DFT results

According to DFT-LDA, GaAl2P2Sb [I-4m2] has a hole effective mass (harmonic mean over directions) of 0.214 mₑ.

At the AM05 level, BaYS2F [P4/mmm] shows a hole effective mass (harmonic mean over directions) of 0.546 mₑ.

At the GGA-PBEsol level, Mg2Y2Cu2As3P [Cm, No. 8] (remark: doubtful: the gap is so narrow that the bands may be inverted) shows a hole effective mass (harmonic mean over directions) of 0.235 mₑ.

At the GFN1-xTB (tight binding) level, GeSi11 [Pmm2, No. 25] shows a hole effective mass (harmonic mean over directions) of 0.287 mₑ, a Hill-averaged shear modulus G_H of 45.60 GPa, a Hill-averaged Young's modulus of 115.6 GPa, a Hill-averaged Poisson ratio of 0.268 and a H_V (empirical estimate) of 6.885 GPa.

According to r²SCAN, Rb2ZrI6 [Fm-3m, No. 225] (remark: doubtful) has a hole effective mass (harmonic mean over directions) of 0.895 mₑ.

At the optB88-vdW level, SrCd2F6 [P-31m, No. 162] shows a hole effective mass (harmonic mean over directions) of 3.469 mₑ.

According to HISS+SOC, Cu2Hg2Sc2TeS5 [P1] (remark: doubtful) has a hole effective mass (harmonic mean over directions) of 0.866 mₑ.

According to r²SCAN, MgCoMn3O8 [P63mc] (remark: not the ground state; doubtful) has a hole effective mass (harmonic mean over directions) of 6.769 mₑ.

At the r²SCAN level, K2TiH6 [P-62m, No. 189] shows a hole effective mass (harmonic mean over directions) of 2.839 mₑ.

According to GGA-PBEsol, BeCd2ZnSe4 [R3m, No. 160] has a hole effective mass (harmonic mean over directions) of 0.251 mₑ, a Hill-averaged shear modulus G_H of 20.82 GPa, a Hill-averaged Young's modulus of 55.82 GPa, an elastic modulus C11 of 83.68 GPa and an elastic modulus C12 of 40.46 GPa.

At the r²SCAN level, RbCs3KF5 [Cm, No. 8] (remark: doubtful) shows a hole effective mass (harmonic mean over directions) of 5.353 mₑ.

According to DFT-LDA, Li2Nb2Se3O [P3m1, No. 156] has a hole effective mass (harmonic mean over directions) of 0.878 mₑ.

According to TASK, NaLi2Sb [R3m, No. 160] (remark: doubtful) has a hole effective mass (harmonic mean over directions) of 0.432 mₑ.

At the r²SCAN level, CdZn3SeTe2S [Pm, No. 6] shows a hole effective mass (harmonic mean over directions) of 0.248 mₑ, an ω_max(Γ) of the simulation cell of 270.5 cm^-1 and an excess enthalpy over a mechanical mixture of Amm2 CdZn3SeTe3 and Amm2 CdZn3SeS3 of 24.50 meV/atom.

According to GGA-PBEsol, SrCaCl4 [P4/mmm, No. 123] (1 + 1 superlattice) (remark: doubtful) has a hole effective mass (harmonic mean over directions) of 0.955 mₑ.

At the TASK level, In2Ga2Se3Te [Cm, No. 8] shows a hole effective mass (harmonic mean over directions) of 0.345 mₑ.

At the r²SCAN level, NaBaAs [F-43m] (remark: doubtful) shows a hole effective mass (harmonic mean over directions) of 1.168 mₑ.

At the r²SCAN level, AgAu2TlTiS4 [P-42m, No. 111] shows a hole effective mass (harmonic mean over directions) of 0.498 mₑ and an ω_max(Γ) of the simulation cell of 392.4 cm^-1.

According to r²SCAN, strontium indium sulfide [I422, No. 97] has a hole effective mass (harmonic mean over directions) of 0.923 mₑ.

At the DFT-LDA level, B2CS [I-42d] shows a hole effective mass (harmonic mean over directions) of 0.337 mₑ.

According to r²SCAN, Li2BeSiSe4 [I-4, No. 82] has a hole effective mass (harmonic mean over directions) of 0.497 mₑ.

According to r2SCAN+D3(BJ), SrGa2H6 [R3m, No. 160] (remark: doubtful) has a hole effective mass (harmonic mean over directions) of 1.160 mₑ.

According to MVS, Sr3BaS4 [P4/mmm] has a hole effective mass (harmonic mean over directions) of 0.607 mₑ.

According to WC, Na2YInO4 [P2/m, No. 10] (remark: doubtful) has a hole effective mass (harmonic mean over directions) of 1.192 mₑ.